Computed values

bare monoclinic HfO2(-111), C atom (in C3H5O2; bonded to 3 H and C) of reacted EtCOOH (split into C3H5O2 (on Hf) and H (on O)), coverage 0.76 per nm² by PBEsol ΔSCF on r2SCAN+rVV10 geometries (remark: not checked against measurements; other products may be lower) => core-level C 1s binding-energy shift (relative to C bonded to 3 H and C in gaseous EtCOOH) -0.79 eV
bare (0001) β-Si3N4, C atom (in C3H7O; bonded to H, O and 2 C) of reacted AlMe2(OiPr) (split into Al (on N), 2 × CH3 (on Si) and C3H7O (on Si)), areal coverage of 0.67 per square nanometer by r2SCAN ΔSCF on r2SCAN+rVV10 geometries (remark: not checked against measurements; the surface is metastable, as it has a lower form; other products may be lower) => core-level C 1s binding-energy shift (relative to C bonded to H, O and 2 C in gaseous AlMe2(OiPr)) 0.32 eV, initial-state part of the C 1s shift (relative to C bonded to H, O and 2 C in gaseous AlMe2(OiPr)) 1.29 eV, final-state (screening) part of the C 1s shift (relative to C bonded to H, O and 2 C in gaseous AlMe2(OiPr)) -0.97 eV
amorphous SiO2 surface at a coverage of 4.1 Si-CH3 groups per nm², C atom (in a molecule with no bond to the surface; bonded to 3 H and N; one of 8 alike) of intact adsorbed Zr(NMe2)4, areal coverage of 0.69 per square nanometer by HSE06 ΔSCF on r2SCAN+rVV10 geometries (remark: not checked against measurements; one small patch, and a learned potential made the glass) => core-level C 1s binding-energy shift (relative to C bonded to 3 H and N in gaseous Zr(NMe2)4, a mean over 8 such atoms) -0.72 eV
hydroxylated (0001) surface of α-Al2O3 with a bridging OH density of 15.3 nm⁻², C atom (in a molecule with no bond to the surface; bonded to H, O and C) of intact adsorbed benzaldehyde, areal coverage of 0.73 per square nanometer by HSE06 ΔSCF on r2SCAN+rVV10 geometries (remark: not checked against measurements; less sure, as electrons probably drifted into a level that the hole pulls down) => core-level C 1s binding-energy shift (relative to C bonded to H, O and C in gaseous benzaldehyde) -1.14 eV